Computed values

[DFT-PBEsol] P substitution for Si at the (114)[1-10] symmetric tilt GB in C11b-type WSi2, 1 solute atom per 0.82 nm² (remark: not checked against measurements): E_seg at the most stable segregation site, relative to a substitutional site in bulk WSi2 (negative if bound) = -0.57 eV